At the r²SCAN-L level, Lu2Cr2C3 [C2/m] (remark: doubtful: the average over energy may be far from the value at the Fermi level itself, and can even change the other way) shows an electronic DOS in a window of about ±0.2 eV centered on the Fermi energy of 0.600 states/eV per atom.